compound, space group, case, functional, remark, result, experiment
K2Na2ThS4, C2/m, -, DFT (r2SCAN), -, crystal density 2.971 g cm⁻³; average distance from each atom to its closest neighbor 2.830 angstrom; unit-cell parameter a 14.86 angstrom; b lattice parameter 4.315 angstrom; c-axis lattice parameter 10.57 angstrom; lattice angle β of the conventional cell 127.0 deg, -
BaNi3Li2, P6/mmm, -, hybrid DFT (HSE06), -, average volume per atom 16 Å³ per atom, -
ordered Hf0.5Zr0.5Mo2, F-43m, -, mBEEF, -, average volume per atom 18 Å³ per atom, -
LuInSe2, R3m, -, rVV10, -, E_f -1.2 eV per atom, -
eta-AuSn4, Ccce, "+1.6% (001) biaxial strain, out-of-plane dimension fixed", MACE-MPA-0 (machine-learned potential), -, lowest optical-branch frequency at the BZ center (negative for an imaginary mode) 18.48 cm^-1, -
ZrSnO4, C2/m, -, rigid-ion Morse (force field), -, average volume per atom 15 Å³ per atom, -
SrCaS2, R-3m, -, DFT (r2SCAN), -, effective mass of electrons 0.42 m_e, -
wurtzite silicon carbide, -, -1.2% axial strain in the [1-100] direction, DFT (r2SCAN), -, unit-cell parameter a 3.049 angstrom; c-axis lattice parameter 5.051 angstrom; crystal density 3.252 g cm⁻³; average distance from each atom to its closest neighbor 1.870 angstrom; min. Si–1NN distance 1.870 angstrom; longest Si bond length in the first coordination shell 1.895 angstrom, "unstrained SiC (2H wurtzite, P63mc): density 3.2 g/cm³ (single crystal, X-ray density, X-ray diffraction); unstrained SiC (α, hexagonal, P63mc): a = 3.082, c = 5.039 Å"
InAl2P2As, P3m1, -, rSCAN, -, theoretical bandgap energy 1.7 eV, -
MgTiCu4, Cmmm, -, DFT-PBEsol, -, lowest optical-branch frequency at the BZ center (negative for an imaginary mode) 14.81 cm^-1, -
SnZrSi2O7, C2, -, DFT (r2SCAN), -, effective mass of electrons 1.25 m_e, -
TaRu2, P63/mmc, -, hybrid DFT (HSE06), -, elastic stiffness c33 539.0 GPa; elastic stiffness c44 73.48 GPa; polycrystalline Poisson's ratio ν (Hill average) 0.407; polycrystalline P-wave velocity 5.043 km/s; transverse acoustic velocity v_T in polycrystalline form 1.992 km/s; elastic Debye temperature θ_D 273.8 K, -
TlPbGaF6, P3, -, PET-MAD-S 1.6 (machine-learned potential), -, E_f -2.6 eV per atom, -
ordered AlP0.4As0.6, Imm2, -, GFN1-xTB (tight binding), -, lowest optical-branch frequency at the BZ center (negative for an imaginary mode) 61.06 cm^-1, -
TlInSe2O6F2, Pm, -, DFT-PBEsol, -, average volume per atom 16 Å³ per atom, -
HfSnTe3S, P-1, -, PET-OMat-S (machine-learned potential), doubtful: it includes the strain energy of another functional's geometry, E_f -0.6 eV per atom, -